gaseous SnF4(OH2), name: aquatetrafluorotin
functional: ωB97X-D3(BJ)
Hirshfeld charge of the tin atom: 0.86 e
net charge on each F atom from Hirshfeld population analysis: -0.28 e
Hirshfeld charge on the aqua ligand: 0.25 e

gaseous MoO3
functional: ωB97X-D3(BJ)
electric dipole moment: 4.82 D

(2×2)-O_hcp/Ru(0001) at θ_O = 0.25, Al atom (bonded to O and 2 C, and to O of the surface) of intact adsorbed AlMe2(OiPr), adsorbed at an areal density of 0.99/nm²
functional: PBEsol ΔSCF on r²SCAN+rVV10 geometries
remark: its lab check passed, but had no case like this; its calibration, in a metal, may not carry over
Al 2p3/2 binding energy (referenced to the Fermi level, calibrated to one measured line): 72.51 eV

rhombohedral lead zirconate titanate 50/50 (R3m), interstitial molybdenum (Mo_i), dopant-favourable growth limit, μ_Mo − μ_Mo(elemental) = -1.9 eV
functional: r²SCAN with HSE06 band edges
remark: a lower state may be missing; not checked against measurements
defect formation enthalpy with the Fermi energy at midgap: 3.78 eV

rutile-type TiO2–SnO2 superlattice with (110) interfaces, 3 and 1 cation planes in turn, stress-free, space group P1, the ideal rutile cell's axes a ≤ b
functional: PBEsol on r²SCAN+rVV10 geometries
remark: not checked against measurements; the rutile cell can't hold a distortion that may lower it
average BEC of Ti along a: 5.47 e
avg. Ti Born effective charge (BEC, bb component): 5.39 e
average Born effective charge of Ti along the c axis: 7.40 e
average BEC of Sn along a: 5.00 e
avg. Sn Born effective charge (BEC, bb component): 5.06 e
average Born effective charge of Sn along the c axis: 4.35 e

CH3CHC adsorbate on PtSi(011) with Si termination, indexed with axes b < a < c
functional: rev-vdW-DF2
remark: the surface itself rearranges
q_ads (Bader): -1.19 e
adsorption-induced work function change at a coverage of one adsorbate per 1.58 nm²: -0.41 eV
highest-frequency harmonic mode of the adsorbate: 3014 cm^-1

amorphous In-Ga mixed oxide with a molar In-to-Ga ratio of 3:1, O atom (bonded to 4 In; 3.32 Å from the defect) at interstitial H (charge +1; as a hydroxyl; nearest metals In at 2.5 Å, In at 2.6 Å, In at 2.8 Å, In at 2.9 Å and In at 2.9 Å)
functional: LAK on r²SCAN geometries
remark: such values missed their lab check; a learned potential made the glass; the sign means little, as η is near 1
¹⁷O quadrupole coupling C_Q (eQV_zz/h): 1.71 MHz

benzotriazole adsorbed on Si(100)-(2×1), with one H on each dimer atom, intact molecule, surface coverage 0.85 nm^-2
functional: rev-vdW-DF2//r²SCAN+rVV10
remark: not checked against measurements
adsorbate binding energy Eb (more negative = stronger binding): -0.40 eV

bare Mo(110), reaction [C4H7O]* + Mo(PhEt)2 → [C4H7O]Mo(PhEt)* + PhEt (Mo(PhEt)2 = bis(ethylbenzene)molybdenum) at a full inhibitor layer of butanal (bound by butanal → C4H7O* + ½ H2; 5.9 per nm²), less one molecule per cell,, 1.54 nm² cell, gas at 10 Pa
functional: transition-state theory on r²SCAN+rVV10
remark: not checked against measurements; from a constrained structure, not a true saddle; the true top may be higher; with estimated vibrations
log10(r_net / s⁻¹) per site at 150 °C, competing reactions neglected: -31.0
log10(r_net / s⁻¹) per site at 250 °C, competing reactions neglected: -25.5
log10(r_net / s⁻¹) per site at 350 °C, competing reactions neglected: -21.7

cluster of 2 molybdenum atoms on the (101) face of α-cristobalite SiO2 bearing 4.9 NH2 groups per square nanometer, most stable three-dimensional or standing geometry
functional: r²SCAN+rVV10
remark: may include a change of the surface itself; the surface is metastable, as it has a lower form
r_min(Mo-Mo) within the cluster: 2.00 Å
shortest interatomic distance to N in the surface: 2.45 Å
Bader net charge on the supported cluster (positive = electron-deficient): 0.02 e
Σm_Hirshfeld over the cluster atoms (spin only): 0.3 Bohr magnetons
cluster adhesion energy referenced to the unrelaxed gas-phase cluster in its supported shape (positive means bound): 1.32 eV

unsupported (100) nanosheet comprising 4 cationic layers of orthorhombic Pca21-ZrO2, polar axis ∥ c, double-sided H2O adsorption at 2 per 26 Å² per face
functional: one-shot HSE06 on r²SCAN+rVV10 orbitals and geometries
remark: this method missed its lab check; sensitive to the arrangement of H; the k-mesh can miss a band edge
IE from the bulk valence band edge (two-face mean): 7.03 eV

SiH3Br adsorbed on Si-terminated Mo3Si(110)
functional: optB88-vdW//rev-vdW-DF2
remark: the same calculation in rev-vdW-DF2 missed its lab check on binding energies; some starts fell apart, so it may be short-lived
G_ads (harmonic), 10 Pa, 200 °C: -0.24 eV
G_ads (harmonic), 10 Pa, 300 °C: 0.02 eV
G_ads (harmonic), 10 Pa, 400 °C: 0.28 eV

dissociation of gaseous Ni(CO)3(N2) into Ni(CO)2(N2) and CO
functional: r²SCAN-D4//ωB97X-D3(BJ)
remark: not checked against measurements
0 K bond dissociation energy: 1.32 eV

a free-standing (100) film of 2 cation layers cut from brookite (Pbca) TiO2, indexed on a 9.2 × 5.4 × 5.1 Å cell, bare
functional: r²SCAN on r²SCAN+rVV10 geometries
remark: not checked against measurements; the film left that phase as it relaxed, and what it became depends on the search; these methods wrongly put other TiO2 phases below rutile
excess energy over the rutile-type (P42/mnm) bulk crystal: 672.0 meV per cation

1T-hafnium disulphide, interstitial oxygen (O_i), atoms exchanged with reservoirs of the pure elements
functional: rev-vdW-DF2 with HSE06 band edges
remark: a lower state may be missing; not checked against measurements
defect formation enthalpy with the Fermi energy at midgap: -1.26 eV
stable charge state q at midgap EF: 0.00 e

rutile cell of 8 TiO2 formula units in which tin replaces 1 of the titanium atoms, (110) film at +2% biaxial strain, space group Cm, the ideal rutile cell's axes a ≤ b
functional: DFT-LDA
remark: the same calculation in PBEsol on the r2SCAN+rVV10 structure missed its lab check
ε∞,aa: 6.55
b-axis optical permittivity: 6.55
c-axis electronic dielectric constant: 7.85

homogeneous gas-phase silylation step TiBr4 + SiH2Cl2 → Ti(SiHCl2)Br3 + HBr
functional: r²SCAN-D4//ωB97X-D3(BJ)
remark: not checked against measurements
molar reaction enthalpy ΔrH at T = 298 K: 171.9 kJ/mol

gaseous TiCl3(OAc), name: (acetato)trichlorotitanium
functional: B2GP-PLYP-D3(BJ)//ωB97X-D3(BJ)
remark: not checked against measurements
vertical ionization energy: 11.10 eV
adiabatic ionization energy (AIE): 10.23 eV
vertical electron affinity EA_v: 1.94 eV
adiabatic electron affinity: 2.48 eV
vertical detachment energy (VDE) of the anion: 2.90 eV

gaseous P(SH)2⁺, singlet, cation of: bis(sulfanyl)phosphorus
functional: ωB97X-D3(BJ)
center-to-ligand P-S separation: 2.000 Å
sulfur–phosphorus–sulfur angle: 100 deg

N vacancy close to the interface between SiO2 and the underlying Si3N4, 0.7 Å deep in the a-Si3N4 layer measured from interface 1, bonded to 3 Si
functional: r2SCAN meta-GGA
remark: one site in one model; a metastable level in HSE06; the defect moves or rebonds away from this site; the same calculation in HSE06 missed its lab check
ε(+1/0) − E_VBM, a-Si3N4: 2.65 eV

amorphous C96H54 (a-C:H, [H] = 36 at.%), one He atom, migration bottleneck of one amorphous cell, 23 C in the ring, nearest atom of the unperturbed glass 1.66 Å from the centre, shortest contact He···H = 1.74 Å, at the saddle point
functional: r²SCAN+rVV10
remark: the glass is a bond-switching model
q_Bader(He): -0.03 e
maximum displacement magnitude among the glass matrix atoms: 0.12 Å
host strain energy: 0.06 eV

reaction H2* → 2 H* on Si-terminated C54-TiSi2(111)
functional: harmonic transition-state theory on r²SCAN+rVV10//rev-vdW-DF2
remark: the same calculation in rev-vdW-DF2 missed its lab check on barriers; DFT didn't follow the whole path
log10 k_fwd (s⁻¹) at 200 °C: 8.5
log10 k_fwd (s⁻¹) at 300 °C: 8.6
log10 k_fwd (s⁻¹) at 400 °C: 8.7
lg(k_rev/s⁻¹) at 300 °C, site-normalised, unit coverages: 7.3
log10 of the reaction probability per incident gas molecule at 300 °C: -2.7

aqueous half-reaction [MoOF2(OH)3]²⁻ + H⁺ + e⁻ ⇌ [MoF2(OH)4]²⁻
functional: PBE0-D3(BJ)/SMD//B3LYP-D4 with 12 explicit outer waters
remark: the method's mean absolute error on like measurements is 0.19 V
standard potential E° vs. SHE: -0.33 V

reaction Ni(CH2CHCH2)2* + O* → Ni(CH2CHCH2)(CH2CHCH)* + OH* on the Ni(111) surface
functional: RPBE//rev-vdW-DF2
energy barrier measured from the isolated adsorbed reactants: 1.10 eV

interstitial hydrogen in amorphous indium gallium zinc oxide (In:Ga:Zn = 4:2:3), mean over samples, EF = E_CBM, vs. ½H2
functional: HSE06 hybrid DFT
remark: a learned potential made the glass; the activation energy is too high, to judge by measurements
formation energy of the most stable site plus percolation barrier for migration, charge +1: 0.17 eV

Si-Si bond cleavage by aqueous OH⁻ in the Si(OSiH3)3-SiH3 cluster model of silicon beneath its native oxide, 3 added explicit waters, c(etchant) = 1 mol/L, along the associative path
functional: PBE0-D3(BJ)/SMD//B3LYP-D4
remark: this method missed its lab check
Gibbs free energy barrier at 25 °C (largest rise from the reactants or any preceding minimum): 47.1 kJ/mol
lg(k/s⁻¹) per bond from Eyring theory at 25 °C and c(etchant) = 1 mol/L: 4.5

H-free a-SiO_xC_y with 9 at.% C (cell composition Si42C10O64), reaction Si-O + HCl → Si-Cl + H-O of one molecule with one Si-O bond, in the product state for one 1.65 Å bond selected for its low-energy transition state, attacked Si coordinated to 3 O and 1 C, leaving O to 2 Si at 92° to that bond
functional: r²SCAN+rVV10
remark: the glass is a bond-switching model
separation between the Si under attack and the departing O: 2.76 Å
distance of the molecule's chlorine atom from the attacked silicon atom: 2.06 Å
distance between the Cl of the molecule and the transferred H: 2.63 Å
O···H distance (leaving atom to transferred atom): 0.96 Å

surface reaction SiHOC(CF3)(CHC(CF3)(O))(ads) → hfac(ads) + SiH(ads) on Ir(111), hfac: hexafluoroacetylacetonate
functional: RPBE//rev-vdW-DF2
remark: not checked against measurements
reaction energy at infinite separation of the adsorbed species: 0.17 eV

the reaction CH3C(C)CH2* → CH2CC* + CH3* on Mo/N-terminated β-Mo2N(001)
functional: optB88-vdW//rev-vdW-DF2
remark: not checked against measurements; the program warned about an electronic state
reaction energy at infinite separation of the adsorbed species: 0.01 eV

4H-SiC(0001), with one H on each top Si atom, after adsorbing 12.2 O per nm², reaction 1/2 O2(g) → O(surface), cell area 0.98 nm²
functional: HSE06//r²SCAN+rVV10
remark: r2SCAN+rVV10 missed its lab check on metals; a rebuilt layer, which a real surface needn't reach; on the hexagonally stacked one of this polytype's two terraces
mean ΔE_rxn from zero up to this coverage: -4.28 eV
mean differential reaction energy over the coverage step from 6.1 per nm² to this coverage: -4.88 eV

isolated neutral Ne–Al diatomic system, lowest-energy state found, zero impact parameter, as a function of c.m. collision energy
functional: scalar-relativistic MP2
remark: not checked against measurements
distance of closest approach r0 at E = 1000 eV: 0.3344 Å
distance of closest approach r0 at E = 3000 eV: 0.2022 Å

V_Si near the interface of Si0.5Ge0.5 grown pseudomorphically on Si(001), d = 0.7 Å into Si from interface 1, site coordinated by 1 Ge and 3 Si atoms
functional: HSE06 hybrid DFT
remark: one site in one model
net spin moment of the cell at charge +2: 0.00 Bohr magnetons
min. Si-Ge distance across vacancy (charge state +2): 3.56 Å